Simulation summary

Q: What does PBEsol give for ordered Cd0.75Zn0.25S (space group Cm)?
A: The directionally averaged hole effective mass (harmonic mean) is 0.306 m0.

Task: estimate the PBEsol result for Cu2SnTe2S (space group Cc).
Answer: mass per unit volume 5.948 g cm⁻³, mean distance to the closest neighbouring atom 2.393 Å, lattice parameter a 7.108 Å, cell parameter along the b axis 12.43 Å, c-axis lattice parameter 7.152 Å and conventional unit cell angle β 109.5 deg

Task: estimate the r2SCAN result for Ru3PtAl4 (space group R-3m).
Answer: lattice parameter a 4.227 Å, c-axis lattice parameter 20.74 Å, mass per unit volume 9.408 g cm⁻³, mean distance to the closest neighbouring atom 2.554 Å and closest atom–atom distance 2.527 Å

Q: What does r2SCAN give for RuMnLuSi2 (space group I-4m2)?
A: The transverse elastic wave velocity in the polycrystal is 3.245 km/s and the ΘD (elastic) is 428.1 K.

Q: What does PBEsol give for MoMg3O6 (space group R3)?
A: The lattice parameter a is 5.131 Å and the c-axis lattice parameter is 13.79 Å.

Task: estimate the PBEsol result for the Al6Cu3Sr2(10-10) surface (space group P-62m) (20.1 Å thin film).
Answer: electron work function 3.0 eV

Task: estimate the PBEsol result for the (001) surface of CrAl8 (space group I4/mmm) (3.9 Å film) (remark: doubtful).
Answer: density of states within about 0.2 eV of the Fermi energy 0.594 states/eV per atom and DOS spin polarization near EF -1.95 %

Q: What does r2SCAN give for ordered Ga0.8Al0.2N (space group Imm2)?
A: The lattice parameter a is 3.163 Å, the cell parameter along the b axis is 15.82 Å and the c-axis lattice parameter is 4.470 Å.